Formula & Space group & Theory & CIE L* & CIELAB red-green coordinate a* & CIELAB b* & CIELAB chroma \\
\hline
La$_{2}$RhAu$_{3}$Sn$_{4}$ & P$\bar{4}$m2, No. 115 & r2SCAN meta-GGA & 79 & -2 & 7 & 7 \\
Pd$_{6}$InTe$_{2}$ & P$\bar{6}$2m, No. 189 & r2SCAN meta-GGA & 80 & 1 & 3 & 3 \\
Rh$_{2}$Zn & Cm, No. 8 & r2SCAN meta-GGA & 87 & 0.00 & 3 & 3 \\
ordered Ta$_{0.6}$Nb$_{0.4}$ & I4/mmm, No. 139 & r2SCAN meta-GGA & 72 & 5 & -4 & 7 \\
Sc$_{2}$Zn$_{3}$Al$_{3}$ & Pm, No. 6 & r2SCAN meta-GGA & 82 & -1 & 7 & 7 \\
ZrZnGe & P4/nmm, No. 129 & r2SCAN meta-GGA & 76 & -2 & -4 & 4 \\
Y$_{2}$ZnGa & P4/mmm, No. 123 & r2SCAN meta-GGA & 79 & 3 & 0.00 & 3 \\
MgPd$_{2}$In & Cmcm, No. 63 & r2SCAN meta-GGA & 80 & 8 & 23 & 25 \\
Sc$_{3}$Co$_{2}$Pt & P4/mmm, No. 123 & r2SCAN meta-GGA & 73 & 1 & -2 & 3 \\
Ba$_{2}$Pd$_{4}$AlSn & P$\bar{3}$m1, No. 164 & r2SCAN meta-GGA & 73 & 2 & 0.00 & 2 \\
CaPd$_{4}$Si$_{4}$ & P4$_{2}$/nmc, No. 137 & r2SCAN meta-GGA & 79 & -2 & 3 & 4 \\
Sr$_{2}$MgPt$_{3}$Sn$_{4}$ & P$\bar{4}$m2, No. 115 & r2SCAN meta-GGA & 77 & -1 & 18 & 18 \\
VPd$_{5}$Pt$_{6}$ & Cmmm, No. 65 & r2SCAN meta-GGA & 90 & 0.00 & 2 & 2 \\
Ca$_{2}$Pd$_{5}$Pt$_{5}$ & Pmmm, No. 47 & r2SCAN meta-GGA & 84 & 1 & 2 & 3 \\
NbNi$_{6}$Ga & P4/mmm, No. 123 & r2SCAN meta-GGA & 83 & 4 & 1 & 4 \\
Zr$_{2}$Co$_{2}$Si & C2/c, No. 15 & r2SCAN meta-GGA & 80 & 1 & 7 & 7 \\
LaYScMg & F$\bar{4}$3m, No. 216 & r2SCAN meta-GGA & 80 & 4 & -1 & 4 \\
CuAuTe & C2/m, No. 12 & r2SCAN+rVV10 & 73 & 0.00 & -1 & 1 \\
Fe$_{4}$CoGe$_{2}$ & R$\bar{3}$m, No. 166 & r2SCAN meta-GGA & 79 & -1 & 5 & 5 \\
Y$_{3}$IrC$_{4}$ & Immm, No. 71 & r2SCAN meta-GGA & 68 & -1 & -3 & 3 \\
Y$_{4}$Ni$_{11}$In$_{20}$ & C2/m, No. 12 & r2SCAN meta-GGA & 78 & 1 & 0.00 & 1 \\
Y$_{3}$PdGa$_{3}$ & C2/m, No. 12 & r2SCAN meta-GGA & 75 & -2 & 11 & 11 \\
YRhCu2 & I4/mmm & r2SCAN meta-GGA & 76 & 1 & 2 & 2 \\
Sr$_{3}$Ga$_{2}$Ge$_{4}$ & C2/m, No. 12 & r2SCAN meta-GGA & 69 & -2 & -4 & 4 \\
SrAu$_{6}$Ge$_{2}$ & C2/m, No. 12 & r2SCAN meta-GGA & 82 & 0.00 & 6 & 6 \\
Y$_{2}$Ga$_{2}$Al & P4/mbm, No. 127 & r2SCAN meta-GGA & 75 & 1 & -4 & 4 \\
LaNiPdGa & R3m, No. 160 & r2SCAN meta-GGA & 80 & -1 & 4 & 4 \\
CaIr$_{4}$Ga$_{6}$ & I$\bar{4}$2m, No. 121 & r2SCAN meta-GGA & 74 & 0.00 & 8 & 8 \\
Mg$_{2}$AgAu$_{4}$Al & R$\bar{3}$m, No. 166 & r2SCAN meta-GGA & 92 & -3 & -1 & 3 \\
CaMg$_{3}$Ag & Cmmm, No. 65 & r2SCAN meta-GGA & 91 & 0.00 & 2 & 2 \\
NbRh & Pmma, No. 51 & r2SCAN meta-GGA & 82 & 0.00 & 1 & 1 \\
Sr3In4Pb & Cmcm & r2SCAN meta-GGA & 81 & -1 & -4 & 4 \\